Computed values

r²SCAN+rVV10 gives the band of the Ga-O stretch of OH bonded to Ga (mixed with the antisymmetric Ga-O stretch of OH bonded to two Ga; the 2nd highest in wavenumber of 3 such; 2 modes per cell) on hydroxylated β-Ga2O3(010) surface with 5.8 terminal and 5.8 bridging OH groups per nm² (1.4 nm² cell) (remark: such values missed their lab check in r2SCAN+rVV10; noisy force constants; less sure, as it couples to atoms that were held) a harmonic wavenumber (intensity-weighted mean) of 548 cm-1 and a harmonic wavenumber with D in place of H of 526 cm-1.
DFT (r2SCAN) gives an unsupported nanowire of diameter 0.46 nm with its axis along [100], made of silver (Ag) in Fm-3m (4 atoms per repeat) a mean change in bond length on relaxing from the ideal cut of -3.6 % and a largest distance between nuclei across the wire of 2.7 Å.
PBE0-D3(BJ)/SMD//B3LYP-D4 predicts that the aqueous cleavage of the Ge-O bond of Ge(OH)3-OSi(OH)3 (a cluster model of SiGe's oxide) by water (3 further explicit waters, in pure water, associative path) (remark: this method missed its lab check) has a Gibbs energy barrier at 25 °C (largest rise from the reactants or any minimum reached first) of 45.2 kJ/mol and a log10 of the Eyring rate per bond in s⁻¹ (25 °C, in pure water) of 4.9.
harmonic transition-state theory on optB88-vdW//rev-vdW-DF2 predicts that SiCH₃(a) → CH₃(a) + Si(a) on the Ir(111) facet (remark: the same calculation in rev-vdW-DF2 missed its lab check on barriers) has a log10 of the forward rate constant in s⁻¹ (200 °C) of -3.0, a log10 of the forward rate constant in s⁻¹ (300 °C) of -0.2, a log10 of the forward rate constant in s⁻¹ (400 °C) of 1.7 and a log10 of the backward rate constant in s⁻¹ (300 °C, per site at unit coverages) of 5.8.
optB88-vdW//rev-vdW-DF2 gives Mo(110) slab with a CH3O adsorbate layer (1.12 nm² cell) a mean formation energy per adsorbate (11.6 per nm², against CH4(g), H2O(g) and H2(g)) of 0.20 eV and a mean formation energy per adsorbate (12.5 per nm², against CH4(g), H2O(g) and H2(g)) of 0.38 eV.
rev-vdW-DF2 predicts that a bilayer of α-In2Se3-type In2S3 (fourfold side down) midway between AbBcA BcCaB and AbBcA CaAbC stacking (sites lettered from the bottom, anions in capitals) (remark: not checked against measurements; rough, as the gap is nearly or fully closed; a layer's own planes slip at some shifts, so it may keep its form only by symmetry) has an electrostatic potential step (vacuum above minus below) of -2555.6 mV.
r²SCAN+rVV10 on rescaled r²SCAN geometries predicts that a fluorine interstitial defect in platinum dialuminide (PtAl2) in Fm-3m (most stable site, F next to 2 Al and 1 Pt, F taken from HF with release of H2) (remark: not checked against measurements; a lower, broken-up form of the interstitial isn't counted) has a solution energy (without zero-point energy) of 0.98 eV and a solution energy (with zero-point energy from r2SCAN) of 0.92 eV.
DFT (PBEsol) predicts that an isolated Mo adatom on Cu(100) with 25% Ru in the top layer (remark: the same calculation in r2SCAN+rVV10 missed its lab check on metal adatoms; the added element's arrangement is assumed; one such structure, met by chance) has an adsorption energy from the free atom, once it has entered or rearranged the surface of -6.109 eV.
DFT (PBEsol) predicts that vacancy-assisted diffusion of substitutional copper on gold sites in fcc gold (path: the lowest for long-range travel) (remark: a rival form or path lies close; this method missed its lab check) has a migration barrier at a hydrostatic volume change of -1.5% of 0.667 eV, a migration barrier at a hydrostatic volume change of +1.5% of 0.572 eV, a migration barrier at -2% biaxial strain in the (111) plane in the most favourable orientation of 0.651 eV, a migration barrier at +2% biaxial strain in the (111) plane in the most favourable orientation of 0.586 eV, a migration barrier at -1% strain under uniaxial stress along [100] in the most favourable orientation of 0.604 eV and a migration barrier at +1% strain under uniaxial stress along [100] in the most favourable orientation of 0.580 eV.
ωB97M-V//ωB97X-D3(BJ) predicts that the gas-phase dissociative ionization e⁻ + ZrCpF3 → ZrF3 + Cp⁺ + 2 e⁻ (remark: not checked against measurements) has a thermochemical threshold energy at 0 K of 12.51 eV.
RPBE-D3//r²SCAN+rVV10 gives BuSH adsorbed on amorphous Si3N4 with 4.3 NH2 and 4.3 NH per nm² (coverage 0.86 per nm², intact) (remark: not checked against measurements; one small patch, and a learned potential made the glass; the surface is metastable, as it has a lower form) an adsorption energy (negative if bound) of -0.79 eV.
RPBE gives substitutional Mn on the Rh site at the Σ3 (111)[1-10] symmetric tilt grain boundary of CsCl-type RhAl (one solute atom per 0.61 nm²) (remark: not checked against measurements) a segregation energy from a substitutional site in bulk RhAl (negative if bound) (most stable site) of 0.03 eV.
RPBE predicts that the fcc Rh(111) / CsCl-type RhAl(110) junction (listed from the bottom up, matched at 10:5 surface cells, strained by up to 2.4%, close-packed rows parallel) (remark: the same calculation in r2SCAN missed its lab check; an idealized interface) has a work of adhesion (between the lower Rh and the upper RhAl) of 3.17 J/m².
scalar-relativistic LDA gives an isolated pair of neutral Br and Sn atoms (lowest electronic state found, relative to the separate atoms) (remark: not checked against measurements) an interaction energy (1.3 Å apart) of 55.28 eV, an interaction energy (1.4 Å apart) of 35.98 eV, an interaction energy (1.5 Å apart) of 22.78 eV, an interaction energy (1.6 Å apart) of 13.69 eV, an interaction energy (1.8 Å apart) of 3.174 eV and an interaction energy (2 Å apart) of -1.610 eV.
r²SCAN-D4//ωB97X-D3(BJ) gives the reaction GeClI(g) + e⁻ → GeI⁻(g) + Cl(g) (remark: not checked against measurements) a thermochemical threshold energy at 0 K of 2.39 eV.
r²SCAN+rVV10 gives the reaction GeH4(g) → GeH3* + H* (dissociative adsorption) at two bonded surface atoms (bare Si and bare Si) on Si(110) surface with all other surface sites capped by H (1.25 nm² cell) a zero-point correction to the activation barrier (from the adsorbed state) of -0.02 eV, a zero-point correction to the transition-state energy (relative to the separated reactants) of 0.01 eV, a zero-point correction to the adsorption energy before reaction of 0.03 eV and a zero-point correction to the reaction energy (from the separated reactants to the product) of 0.07 eV.